Computed values

monoclinic SrMg3PbN4 (Cm), -3% strain applied along the [001] axis
functional: r²SCAN
average electron effective mass: 0.16 m₀

monoclinic CsHSe (P21/m)
functional: HISS
average electron effective mass: 0.37 m₀

monoclinic C4H4S2 (P21)
functional: r2SCAN+D3(BJ)-ATM
remark: doubtful
average electron effective mass: 5.12 m₀

Mg4ZnSeTe4 (R3m)
functional: GGA-PBEsol
average electron effective mass: 0.14 m₀

tetragonal LaYO2Te (I4mm), -2.4% biaxial (001) strain at constant perpendicular cell length
functional: BLYP
average electron effective mass: 6.32 m₀

triclinic C9H7N5 (P-1), P = 1.5 GPa
functional: r2SCAN+D3(BJ)-ATM
average electron effective mass: 2.46 m₀

rhombohedral Pb3Cd2Se5 (R-3m)
functional: r²SCAN
average electron effective mass: 0.19 m₀

C22H8NiO6S12 (P21/c)
functional: LDA
remark: doubtful
average electron effective mass: 1.78 m₀

ScGeTaO6 (P42nm)
functional: r²SCAN
average electron effective mass: 1.12 m₀

trigonal HfSnPtS6 (P-31c)
functional: rev-vdW-DF2
remark: doubtful
average electron effective mass: 1.41 m₀

tetragonal ordered In0.8Ga0.2As (I-4)
functional: HISS
average electron effective mass: 0.05 m₀

SrPbF6 (R-3)
functional: GGA-PBEsol
average electron effective mass: 0.65 m₀

monoclinic K2AcBiTe4 (P2/m)
functional: r²SCAN
remark: doubtful
average electron effective mass: 0.26 m₀

hexagonal MgSnSeTe (P63mc)
functional: GLLB-SC
remark: doubtful
average electron effective mass: 0.37 m₀

orthorhombic ordered NaIn0.5Ga0.5Te2 (Amm2)
functional: GGA-PBEsol
average electron effective mass: 0.13 m₀

monoclinic C16H10ZnN4S4 (C2), +2% biaxial (010) strain at constant perpendicular cell length
functional: LDA
remark: doubtful
average electron effective mass: 2.83 m₀

triclinic C8H6N2O2S4 (P-1), P = 1 GPa
functional: HISS
average electron effective mass: 0.94 m₀

orthorhombic PF3 (Ama2), P = 4 GPa
functional: r2SCAN+D3(BJ)
remark: doubtful
average electron effective mass: 2.37 m₀

orthorhombic Sr2Sc2Se5 (Ima2)
functional: r²SCAN
average electron effective mass: 0.50 m₀

monoclinic benzene (C6H6), P = 1.5 GPa
functional: GLLB-SC
average electron effective mass: 1.32 m₀

rhombohedral Zn3InBiSe6 (R3), at the lattice parameters of Zn3TlInSe6
functional: GGA-PBEsol
remark: doubtful
average electron effective mass: 0.18 m₀

In2AlP2As (P3m1)
functional: r²SCAN
average electron effective mass: 0.10 m₀

orthorhombic ordered Cs2AuAs0.5P0.5 (Amm2), under uniaxial strain of -2.4% in the [100] direction, other dimensions fixed
functional: TASK
average electron effective mass: 0.41 m₀

cubic Na9AsTe3 (Pm-3m)
functional: HLE17
average electron effective mass: 0.26 m₀

orthorhombic ordered In0.4Al0.6As0.8Sb0.2 (Imm2), at the lattice parameters of Ga2Al3As4Sb
functional: WC
average electron effective mass: 0.18 m₀

Sc2GeO4 (Fd-3m)
functional: GGA-PBEsol
average electron effective mass: 0.96 m₀

tetragonal CuZnHgBSe4 (I-4)
functional: r²SCAN
average electron effective mass: 0.09 m₀

orthorhombic Al2NbVO8 (Pmma)
functional: GGA-PBEsol
remark: doubtful
average electron effective mass: 3.71 m₀

triclinic ZnGa3AsTe4 (P1), at the lattice parameters of ZnIn3AsTe4
functional: GGA-PBEsol
average electron effective mass: 0.07 m₀

SnPb2TeO4Br2 (Amm2), -2.4% biaxial strain in the (100) plane
functional: GGA-PBEsol
average electron effective mass: 0.31 m₀

monoclinic C6H3Cl2NO2 (P21/m), P = 2 GPa
functional: rVV10
remark: doubtful: two programs disagree under rVV10
average electron effective mass: 2.14 m₀

orthorhombic TlPbI3 (Cmcm), ε_biax = +1.2% in the (001) plane
functional: LAK
average electron effective mass: 0.40 m₀